{"compound": "Cu2HgSnTe4", "space_group": "I-42m", "system": "Zr substituting for Hg, 1 in 4", "method": "MS-PBEl", "remark": "doubtful: it includes the strain energy of another functional's geometry", "energy of substitution [eV]": -0.4}
{"compound": "PtNi3Si4 (platinum nickel silicide)", "space_group": "P2_1/m, No. 11", "system": "(0 1 0) facet, film 3.4 angstroms in thickness", "method": "PBEsol", "average DOS within approximately ±0.2 eV of the Fermi level [states/eV per atom]": 0.476}
{"compound": "Sc-Pt-Au compound ScPtAu", "space_group": "I4mm, No. 107", "system": "neutral Au vacancy, 27-atom supercell", "method": "PBEsol", "average DOS within approximately ±0.4 eV of the Fermi level [states/eV per atom]": 0.495}
{"compound": "ZrTaNbN (zirconium tantalum niobium nitride)", "space_group": "P4mm, No. 99", "method": "vdW-DF", "average DOS within approximately ±0.4 eV of the Fermi level [states/eV per atom]": 0.714}
{"compound": "Pt2Ga3", "space_group": "C2/m", "method": "PBEsol", "average DOS within approximately ±0.4 eV of the Fermi level [states/eV per atom]": 0.238}
{"compound": "Ti-Fe-Pd compound Ti3Fe2Pd", "space_group": "P4/mmm, No. 123", "system": "(1 1 0) facet, film 8.1 angstroms in thickness", "method": "r2SCAN+rVV10", "WF [eV]": 4.4}
{"compound": "Ga6P4AsSb", "space_group": "Pm", "system": "neutral P vacancy (site 4 of 4), 24-atom cell", "method": "TASK", "theoretical HOMO-LUMO energy gap ΔE_HL [eV]": 0.000}
{"compound": "Zr-V-Cr compound Zr2V3Cr", "space_group": "R-3m, No. 166", "system": "substitutional Ta impurity at the Zr site, 1 of 8 replaced", "method": "r2SCAN+SOC", "average DOS within approximately ±0.4 eV of the Fermi level [states/eV per atom]": 1.256}
{"compound": "BaIr8P4 (barium iridium phosphide)", "space_group": "I4/m, No. 87", "system": "(1 1 0) facet, film 7.3 angstroms in thickness", "method": "LDA", "remark": "doubtful: it includes the strain energy of another functional's geometry", "E_surf [J/m^2]": 2.5}
{"compound": "Rb2NaRhF6", "space_group": "Fm-3m", "system": "(110) surface, 6.0 Å film", "method": "HISS", "theoretical lowest direct band-gap energy E_dir [eV]": 5.638}
{"compound": "ordered Cd0.8Hg0.2Se0.2Te0.8", "space_group": "I-4, No. 82", "method": "PET-OMat-S+D3(BJ) (machine-learned potential)", "enthalpy of formation [eV/atom]": -0.3}
{"compound": "Hf3Sb (hafnium antimonide)", "space_group": "P1, No. 1", "system": "substitutional As impurity at the Sb site, 1 of 8 replaced", "method": "PBEsol", "average DOS within approximately ±0.4 eV of the Fermi level [states/eV per atom]": 0.703}